1. Gd3CBr5 (P-1): r2SCAN+rVV10 shifted to the HSE06 gap calculated onset above band gap 0.11 eV, onset of direct absorption at 10 per μm 2.41 eV, direct absorption at 589 nm 4.8 per μm, efficiency of an ideal solar cell 0.5 μm thick by direct absorption 28.3 %